The reaction O-H* + VCp2 → O-V(C5H5)* + CpH (first ligand exchange) on α-cristobalite SiO2(101) with 4.9 single silanols per nm² (1.63 nm² cell) was studied in HSE06-D3(BJ)//r2SCAN+rVV10 (remark: r2SCAN+rVV10 missed its lab check on barriers; a second program differs on some of this step's energies), where its activation energy from the adsorbed state equals 1.21 eV, its saddle-point energy relative to the separated reactants equals 0.40 eV, its E_b,rev referenced to the adsorbed products equals 0.67 eV and its max(E_j − E_i) over all states i and later states j of the reaction path, including the desorbed state equals 1.63 eV.

The reaction Si-O + HCl → Si-Cl + H-O of one molecule with one Si-O bond in amorphous SiOCN with 11 at.% H (Si40O40N18C10H14 model) (one bond selected for low TS and product energies, r = 1.63 Å, CN(attacked Si) = 4 O, CN(leaving O) = 2 Si, angle at the leaving atom 144°) was studied in rev-vdW-DF2 on r2SCAN+rVV10 geometries (remark: not checked against measurements; the glass is a bond-switching model), where its relative energy ΔE of the reactant complex (free gas + empty glass = 0) equals -0.54 eV.

Within DFT-HSE06, a regular Ga-O bond near the interface of HfO2 on GaN(0001) (0.0 Å into the GaN from interface 1, the Ga face, (0001), of GaN against HfO2, total charge 0, reaction: among the atoms of Ga-O + H2, a step that breaks O-Hf, O-Hf, Hf-O, Hf-O, Hf-H, Hf-O, O-Hf and H-H and forms O-H, O-Hf, Hf-O, O-Hf, Hf-O, Hf-O, Hf-H and Hf-O) (remark: one path at one site in one model; a more direct path may be much lower; may include a change elsewhere in the stack; the top is that of the reactants' approach, before the bond breaks; not checked against measurements) is found to have an E_a (forward) of 0.08 eV and an E_a,rev of 0.30 eV.

Within ωB97M-V//ωB97X-D3(BJ), the gas-phase dissociation Hf(NMe2)3(OAc)⁻ → Hf(NMe2)3 + OAc⁻ (remark: not checked against measurements; the ion is at best metastable) is found to have a 0 K dissociation energy of 2.57 eV.

Within ωB97X-D3(BJ), gaseous WOCl4(thf)⁺ (doublet, cation of: tetrachlorooxo(tetrahydrofuran)tungsten) is found to have a min. W-O distance (centre to ligand) of 1.665 Å, a longest W–O distance from the central atom to a ligand of 2.110 Å, a min. W-Cl distance (centre to ligand) of 2.212 Å, a longest W–Cl distance from the central atom to a ligand of 2.573 Å, a Cl-W-Cl bond angle (min.) of 62 ° and a largest Cl–W–Cl bond angle of 152 °.

Within RPBE//rev-vdW-DF2, Sc(cyclo[CCHCHCHCH]) adsorbed on Al/Sc-terminated Al3Sc(111) precovered with 6.9 Sc per nm² (periodic surface cell of 1.16 square nanometres) (remark: the same calculation in rev-vdW-DF2 missed its lab check on clean surfaces) is found to have a formation energy E_f with respect to solid scandium and gaseous CH4 and H2 of 4.79 eV and a change in adsorption energy relative to the clean surface (positive = weaker binding) of -0.71 eV.

Within PBEsol on HSE06 geometries, the Pt_Si–S_Si complex in diamond cubic Si (charge +1, spin 1/2, about C1 symmetry, nucleus: Si with 4 Si at 2.35 to 2.36 Å, 5.94 Å from the atom with the most spin) (remark: the isotropic part lacks core polarization) is found to have a ²⁹Si Fermi contact term of -27.3 MHz and a ²⁹Si anisotropic HFCC A_aniso (A∥ = A_iso + 2A_aniso) of -3.39 MHz.

Within r2SCAN-D4 on a saddle from the learned potential OrbMol-v2, gas-phase ligand exchange between WO(CH3)Cl3 and Al(CH3)3 to form WO(CH3)2Cl2 and Al(CH3)2Cl (remark: not checked against measurements; DFT didn't confirm this saddle) is found to have a TS electronic energy relative to the isolated reactants (singlet surface, step 1 of 2) of -33.9 kJ/mol.

Pd_Zr in m-ZrO2 (charge -1, spin 1/2, about C1 symmetry, nucleus: O with 1 Pd at 1.97 Å and 2 Zr at 2.03 to 2.13 Å, 1.97 Å from the atom with the most spin) was studied in DFT-HSE06, where its smallest-magnitude principal value of the ¹⁷O hyperfine tensor equals -9.61 MHz, its ¹⁷O principal hyperfine coupling constant (middle by magnitude) equals -9.97 MHz, its largest-magnitude principal value of the ¹⁷O hyperfine tensor equals -20.3 MHz and its core contribution to the ¹⁷O Fermi contact term equals 2.14 MHz.

Within rev-vdW-DF2, CHCHC on Si-terminated Mo5Si3(110) is found to have a net Bader charge of the adsorbate of -1.96 e, a work function change upon adsorption at one adsorbate per 1.01 nm² of -0.40 eV and an upper end of the adsorbate's harmonic vibrational spectrum of 2998 cm⁻¹.

adsorbed PF3 on Ni–Si-terminated NiSi(010) (lattice constants ordered b < a < c) was studied in rev-vdW-DF2 (remark: this method missed its lab check on binding energies), where its adsorption free energy in the harmonic approximation at 200 °C and 10 Pa equals 0.21 eV, its adsorption free energy in the harmonic approximation at 300 °C and 10 Pa equals 0.46 eV and its adsorption free energy in the harmonic approximation at 400 °C and 10 Pa equals 0.70 eV.

Within harmonic transition-state theory on RPBE//rev-vdW-DF2, CH2C(ads) → CHC(ads) + H(ads) on the Rh(100) surface is found to have a log10 of the forward rate constant in s⁻¹ at 200 °C of 8.2, a log10 of the forward rate constant in s⁻¹ at 300 °C of 9.1, a log10 of the forward rate constant in s⁻¹ at 400 °C of 9.7 and a log10 of the reverse rate constant in s⁻¹ at 300 °C, per site at unit coverages of 7.4.

N_i in w-AlN (N↑ − N↓ equivalent to 1 μB at q = +2 and 2 μB at q = +1) was studied in DFT-HSE06, where its double donor level (2+/+) above E_v equals 0.52 eV and its double donor level (2+/+) below E_c equals 5.07 eV.

Within PBE0-D3(BJ)/SMD//B3LYP-D4, the wet-etch step in which HF and H3O⁺ in water jointly break the In-N bond of the InN cluster model In(OH)F(H2O)-NHIn(OH)2(H2O) (3 extra explicit H2O, [preassociated etchant] = 1 M, via initial coordination of the entering group to the metal) (remark: this method missed its lab check; includes the metal's uptake of water; the metal may hold too few waters; forms with a further bridge, which can be much lower, were left out) is found to have a Gibbs energy of the second transition state relative to the separated reactants (In-O forms, In-N breaks and H transfer, 25 °C) of -20.5 kJ/mol and a ΔG of the product complex vs. separated reactants (25 °C) of -124.4 kJ/mol.

an isolated Nb adatom on Ni(111) was studied in transition-state theory on RPBE (remark: the same calculation in r2SCAN+rVV10 missed its lab check on barriers), where its surface-diffusion hop rate per path, lowest-barrier direction, 25 °C equals 4.3e+10 s⁻¹ and its surface-diffusion hop rate per path, lowest-barrier direction, 100 °C equals 1e+11 s⁻¹.

XeF2 adsorbed on GaN(0001) with NH2 on 3/4 of the top Ga atoms and NH3 on the remaining 1/4 (coverage 0.95 per nm², reacted: split into Xe (unbound) and 2 × F (unbound), 2 Xe-F bonds opened) was studied in rev-vdW-DF2//r2SCAN+rVV10 (remark: not checked against measurements; the slab has an unscreened polarization field; other products may be lower), where its reactive adsorption energy from the gas (negative if exothermic) equals -3.11 eV.

the reaction CN* → C* + N* on Co/Si-terminated CoSi2(110) was studied in rev-vdW-DF2 (remark: this method missed its lab check), where its intrinsic activation energy of the surface step, from the adsorbed reactant equals 1.33 eV.

the protolytic elimination of C2H6 from Ga(C2H5)2I + HI to form Ga(C2H5)I2 in the gas phase was studied in ωB97X-D3(BJ), where its S(TS) − S(separated reactants) at 298 K and 1 bar on the singlet spin surface equals -146.1 J/(mol K) and its ZPVE term in the enthalpy barrier for the singlet channel with respect to infinitely separated reactants equals 0.9 kJ/mol.

the Hf–O cleavage reaction Hf(OSiH3)2(OH)–OSiH3 + H2O2 in water (hafnium silicate cluster model, O–O bond unbroken) (explicit solvation by 3 extra H2O, etchant conc. 1 M, alternate mechanism to the lowest found, via initial addition of the new ligand to the metal) was studied in PBE0-D3(BJ)/SMD//B3LYP-D4 (remark: this method missed its lab check; the metal has fewer neighbors than in many solids, so may react far more easily than its film; the metal may hold too few waters; ωB97M-V's barriers on metals are below measured ones; forms with a further bridge, which can be much lower, were left out), where its largest free energy barrier at 25 °C measured from the reactants or any preceding minimum equals 54.0 kJ/mol.

Within DFT-r2SCAN, the N_O–Sr_Hf complex in monoclinic HfO2 (-1 charge state, on the oxygen site with 3 hafnium neighbors between 2.04 and 2.14 Å) (remark: such values missed their lab check) is found to have an initial-state ΔBE(O 1s) vs. defect-free crystal (single atom at r = 2.5 Å from defect center) of -0.51 eV, an initial-state O 1s core-level shift (CLS, binding-energy scale) from the perfect lattice for one atom in the shell 2.7 Å from the defect center, ranked 3rd of the shell's 3 site classes by decreasing value of -0.91 eV, an initial-state ΔE_B(O 1s) w.r.t. perfect crystal (one atom at r = 2.7 Å from defect center, 2nd highest value of 3 site types at this r) of 0.20 eV, an initial-state O 1s core-level binding-energy shift relative to the perfect crystal (single atom 2.7 Å from the defect center, highest value among 3 inequivalent sites at that distance) of 1.86 eV, an oxygen 1s initial-state core-level shift (CLS) in binding energy with respect to the pristine crystal, for the one atom with the lower value among 2 inequivalent types 3.0 Å from the center of the defect of -0.39 eV and an initial-state O 1s core-level binding energy shift relative to the pristine crystal for an atom 3.0 Å from the defect center (higher value of 2 inequivalent site types at that distance) of 0.22 eV.

An O atom (bonded to 1 In and 2 Ga at 1.84 to 2.07 Å) in amorphous 3:2:1 indium-gallium-zinc oxide (undefected host, quenched structure no. 8) was studied in DFT-r2SCAN (remark: such values missed their lab check; a learned potential made the glass), where its ¹⁷O quadrupole coupling constant (C_Q) equals 4.88 MHz and its EFG tensor asymmetry equals 0.33.

The ligand transfer F* + HCl → Cl* + HF, which hands Cl to a top Ca atom (originally bonded to 7 F) on CaF2(111) slab (in-plane supercell area: 1.52 nm2) was studied in RPBE//r2SCAN+rVV10 (remark: not checked against measurements), where its most strongly bound state energy found, relative to the isolated reactants equals -0.33 eV and its reaction energy from the strongest-bound state located to the separated products equals 0.34 eV.

HF-mediated Si–O bond scission in the SiO2 model cluster Si(OH)F2-OSiH3 in water (no further explicit solvent waters, etchant at 1 M, associative pathway) was studied in ωB97M-V/SMD//B3LYP-D4 (remark: this method missed its lab check), where its electronic energy of the reactant complex relative to the isolated reactants equals -21.3 kJ/mol, its electronic energy change from the isolated reactants to the first TS (silicon–fluorine bond formation and hydrogen transfer) equals 59.0 kJ/mol, its electronic energy of adduct IM1 with respect to the separated reactants equals -41.0 kJ/mol, its second-step (H transfer) transition-state electronic energy relative to the reactants at infinite separation equals 59.6 kJ/mol, its ΔE_el(separated reactants → adduct IM2) equals -29.3 kJ/mol and its electronic energy of TS3 (Si-O bond cleavage) relative to the separated reactants equals -21.7 kJ/mol.

Within optB86b-vdW on r2SCAN geometries, interstitial Au in NbC (space group Fm-3m) (remark: not checked against measurements; it pushes an atom of C off its site) is found to have an E_sol(Au) vs. bulk Au of 8.47 eV.